Computed values

compound	symmetry	case	theory	average volume per atom [Å^3/atom]
Ca2 O8 Sn1 Ti2	C2/m	uniaxial strain ε = +1.5% along [001]	HSE06	12.9